Computed values

Compound, Space group, Functional, Result
Y2Sc5, C2/m, DFT (r2SCAN), 4d orbital population per Y atom (occupied states) 2.3; Y 4d-band center vs. E_F (occupied states) -0.98 eV; 3d orbital population per Sc atom (occupied states) 1.7; Sc 3d-band center vs. E_F (occupied states) -0.85 eV
BiAlTe3, P21/m, r²SCAN+rVV10, electron effective mass along the a axis 0.14 m_0; electron effective mass along [010] 0.23 m_0; electron effective mass along c 4.2 m_0
PdSb2O6, P42/mnm, DFT (r2SCAN), mean local plus induced spin moment per Pd atom 1.92 Bohr magnetons
Al2AsP, P-4m2, DFT (r2SCAN), modulus of elasticity in shear 48.2 GPa; Young's modulus 121 GPa; Poisson ratio 0.26; ρ 3.06 g/cc; bulk modulus (K) 82.9 GPa; universal elastic anisotropy (A_U) 0.52
Ca2Ni3PdAs4, P-4m2, DFT (r2SCAN), electric field gradient V_zz at Ca 0.25 ×10²¹ V/m²; η_Q(Ca) 0.16; magnitude of C_Q(Ca) 0.247 MHz; highest pure quadrupole resonance frequency of calcium 0.053 MHz
HfZr2TiN, P4/mmm, DFT (r2SCAN), imaginary part of the interband dielectric function at 3 eV 15; imaginary part of the interband dielectric function at 5 eV 7.9
TlReCl6, R-3, r²SCAN+rVV10, DOS at the Fermi level 0.58 per eV per atom
Mn2AsO6, P42/mnm, r²SCAN+U, opaque-surface solar absorptance α_sol 72 %; light transmittance τ_v of a 10 nm layer 73 %; hyperbolic spectral bandwidth Δ(ħω) 0.00 eV; average interband contribution to Im(ε) in the 800–2500 nm range 8.8
CrPTeS3, C2/m, r²SCAN+rVV10, net magnetization 0.00 μB per atom
4H-Au, -, DFT (r2SCAN), reflectance at 450 nm 51 %; reflectance at 550 nm 51 %; reflectance at 633 nm 85 %; reflectance at 650 nm 89 %
MnBPO, Pmc21, DFT (r2SCAN), magnitude of C_Q(O) 5.63 MHz; highest pure quadrupole resonance frequency of oxygen 1.51 MHz
Cu(NO3)2, P-1, r²SCAN+rVV10, elastic stiffness C45 -0.3 GPa; elastic stiffness C46 -2.4 GPa; elastic stiffness C56 4.2 GPa
C13H9BrN2, P-1, r²SCAN+rVV10, modulus of elasticity in shear 6.0 GPa; Young's modulus 15.7 GPa; Poisson ratio 0.30; ρ 1.68 g/cc; bulk modulus (K) 11.3 GPa; universal elastic anisotropy (A_U) 13
RaAuAmSe3, Cmcm, r²SCAN+rVV10, "unsigned on-site spin magnetic moment (Am, w/ SOC) 5.81 Bohr magnetons; total spin moment M_spin with spin–orbit coupling (SOC) 5.86 μB per formula unit"
ZnMoTeO6, P21212, r²SCAN+rVV10, DOS effective mass m*_DOS (holes) 11 m_0; N_v at room temperature 9.3e+20 cm⁻³; splitting of the top two valence bands 0.00 eV
SrRhPt, Imma, DFT (r2SCAN), 400–700 nm absorption cross section per volume of a sphere in water in the small-particle limit 22 μm²/μm³; 700–1350 nm absorption cross section per volume of a sphere in water in the small-particle limit 3.8 μm²/μm³
LaYFe2Ge4, Pm, DFT (r2SCAN), 3d orbital population per Fe atom (occupied states) 6.9; Fe 3d-band center vs. E_F (occupied states) -2.25 eV; 4s orbital population per Ge atom (occupied states) 1.4; Ge 4s-band center vs. E_F (occupied states) -9.01 eV; 4p orbital population per Ge atom (occupied states) 2.9; Ge 4p-band center vs. E_F (occupied states) -3.24 eV
Ca4Ag3, R-3m, DFT (r2SCAN), imaginary part of the interband dielectric function at 3 eV 2.9; imaginary part of the interband dielectric function at 5 eV 2.4
Sm2Ni2In, Cmmm, DFT (r2SCAN), elastic stiffness C11 110 GPa; elastic stiffness C12 65.7 GPa; elastic stiffness C13 70.4 GPa; elastic stiffness C22 117 GPa; elastic stiffness C23 53.4 GPa; elastic stiffness C33 107 GPa
Zr2FeRh, P4/mmm, DFT (r2SCAN), electric field gradient V_zz at Zr -0.58 ×10²¹ V/m²; η_Q(Zr) 0.00; magnitude of C_Q(Zr) 2.49 MHz; highest pure quadrupole resonance frequency of zirconium 0.746 MHz; electric field gradient V_zz at Fe 1.63 ×10²¹ V/m²; η_Q(Fe) 0.00
YRh2B, P6222, DFT (r2SCAN), modulus of elasticity in shear 49.3 GPa; Young's modulus 135 GPa; Poisson ratio 0.37; ρ 8.23 g/cc; bulk modulus (K) 170 GPa; universal elastic anisotropy (A_U) 0.07
C8H2ClIN2S2Se2, Pc, r²SCAN+rVV10, C–I nearest-neighbor distance 2.08 Å
Sc6Pb5, Ibam, DFT (r2SCAN), modulus of elasticity in shear 39.8 GPa; Young's modulus 99.9 GPa; Poisson ratio 0.26; ρ 8.03 g/cc; bulk modulus (K) 67.7 GPa; universal elastic anisotropy (A_U) 0.10
Sc2PdGa2, C2/m, DFT (r2SCAN), average Bader charge of Sc 1.57 e; average Bader charge of Pd -1.40 e; average Bader charge of Ga -0.87 e
CrNi5Zn4, P4/mmm, DFT (r2SCAN), E_form -0.19 eV/atom
CrTi3V2(PO4)6, R3, r²SCAN+U, E_form -2.70 eV/atom
ZnPt12O16, Fm-3, DFT (r2SCAN), volume per atom 12.3 Å³ per atom
BaLa3Ru, Amm2, DFT (r2SCAN), Ba 5d projected DOS at the Fermi level (states/eV per Ba atom) 0.81; La 5d projected DOS at the Fermi level (states/eV per La atom) 0.74; La 4f projected DOS at the Fermi level (states/eV per La atom) 0.066; Ru 4d projected DOS at the Fermi level (states/eV per Ru atom) 0.15
Fe8O9, P-1, r²SCAN+U, elastic stiffness C24 3.2 GPa; elastic stiffness C25 2.0 GPa; elastic stiffness C26 -1.8 GPa; elastic stiffness C34 -5.0 GPa; elastic stiffness C35 2.2 GPa; elastic stiffness C36 0.0 GPa
AgPdZr2F11, C2/m, DFT (r2SCAN), Bader volume averaged over Ag sites 19.8 Å^3; Bader volume averaged over Pd sites 15.2 Å^3; Bader volume averaged over Zr sites 9.6 Å^3; Bader volume averaged over F sites 15.4 Å^3
AcCoIrO6, P312, r²SCAN+U, slope of E_g versus pressure -15.6 meV/GPa; calculated hydrostatic deformation potential of the gap (dE_g/dlnV) 2.27 eV; calculated V(∂E_g^dir/∂V) 1.05 eV; logarithmic derivative of the magnetic moment with respect to volume 0.31; bulk modulus (K) 146 GPa
Ag5BS4, Pmmn, DFT (r2SCAN), volume per atom 18.5 Å³ per atom